Computed values

LAK on r2SCAN geometries gives a Ga atom (bonded to 4 O at 1.81 to 1.87 Å) in amorphous In-Ga-Zn-O (In:Ga:Zn = 10:1:1) (defect-free, quenched sample 5) (remark: such values missed their lab check; a learned potential made the glass) a ⁷¹Ga QCC (C_Q) of -8.8 MHz. DFT-r2SCAN gives a Ga atom (bonded to 4 O; 3.42 Å from the defect) at an O vacancy (charge +2; the missing O was bonded to 2 Ga and 1 Zn; nearest metals Ga at 2.3 Å, Zn at 2.3 Å, Ga at 2.4 Å, Ga at 3.1 Å and Ga at 3.4 Å) in Ga-Zn-O in the amorphous phase (Ga:Zn at. ratio 2:1) (remark: such values missed their lab check; a learned potential made the glass) a ⁷¹Ga QCC (C_Q) of 17.4 MHz and an electric field gradient asymmetry parameter of 0.26. HSE06 on r2SCAN geometries predicts that a Ga atom (bonded to 4 O; 3.59 Å from the defect) at an O vacancy (charge 0; the missing O was bonded to 2 In and 2 Ga; nearest metals Ga at 1.6 Å, Ga at 1.7 Å, In at 2.6 Å, In at 2.8 Å and Ga at 3.4 Å) in In-Ga-O in the amorphous phase (In:Ga at. ratio 2:1) (remark: such values missed their lab check; a learned potential made the glass; includes a lasting rearrangement of the glass) has a ⁷¹Ga QCC (C_Q) of 23.6 MHz. LAK on r2SCAN geometries predicts that a Ga atom (bonded to 4 O at 1.82 to 1.90 Å) (the lower in coupling of 2 such) in amorphous In-Ga-Zn oxide (In:Ga:Zn = 1:4:1) (defect-free, quenched sample 7) (remark: such values missed their lab check; a learned potential made the glass) has a ⁷¹Ga QCC (C_Q) of -11.5 MHz.